ordered Ba0.5Sr0.5Ge (Pmc21)
functional: r²SCAN
volume: 30.8 Å³/atom

Ba3CaGe2O8 (P-3m1)
functional: r²SCAN
electron mass (in the ab plane): 0.42 m_e
electron mass (along c): 0.43 m_e

pyrite-type OsS2 (Pa-3)
functional: r²SCAN
field gradient Vzz (S): 12.9 ×10²¹ V/m²
field gradient's asymmetry (S): 0.00
quadrupole coupling size (S): 21.7 MHz
highest NQR line (S): 10.8 MHz

LaNiZr2N4 (Cmcm)
functional: r²SCAN
states at the Fermi level: 0.25 per eV per atom

RuRhSi2 (Cm)
functional: r²SCAN
mean Bader basin volume (Ru): 15.4 Å³
mean Bader basin volume (Rh): 15.4 Å³
mean Bader basin volume (Si): 10.1 Å³

PdCu6Zn2 (Immm)
functional: r²SCAN
nearest neighbours (Cu–Cu): 2.51 Å
nearest neighbours (Cu–Zn): 2.57 Å
nearest neighbours (Pd–Cu): 2.60 Å

BiIn3Te4 (Immm)
functional: r2SCAN+rVV10
unscreened plasma energy of free electrons: 4.97 eV
least unscreened plasma energy over polarisations: 4.77 eV
sunlight absorbed by an opaque piece: 38 %
daylight through a 10 nm film: 21 %
mean interband ε2 from 800 to 2500 nm: 26

KAg2GaF6 (P21/c)
functional: r²SCAN
electrons per atom (filled shells, K 3p): 6.0
band centre from the valence band top (filled shells, K 3p): -11.41 eV
electrons per atom (filled shells, Ag 4d): 10
band centre from the valence band top (filled shells, Ag 4d): -0.73 eV
electrons per atom (filled shells, Ga 4s): 0.4
band centre from the valence band top (filled shells, Ga 4s): -6.76 eV

CaCeAg2Cl8 (P2/m)
functional: r2SCAN+rVV10
mean Bader basin volume (Ag): 19.1 Å³
mean Bader basin volume (Ca): 13.2 Å³
mean Bader basin volume (Ce): 18.0 Å³
mean Bader basin volume (Cl): 30.8 Å³

TiH2Br3 (P63/mmc)
functional: r2SCAN+U+rVV10
energy above hull: 26 meV/atom
density: 3.30 g/cm³

ordered Ba0.5Sr0.5Sn3 (R-3m)
functional: r²SCAN
quadrupole coupling size (Sr): 6.84 MHz
highest NQR line (Sr): 1.14 MHz

CoAu3Al6 (P3m1)
functional: r²SCAN
states at the Fermi level per eV per atom of its element (Co 3d): 0.31
states at the Fermi level per eV per atom of its element (Au 5d): 0.047
states at the Fermi level per eV per atom of its element (Al 3p): 0.16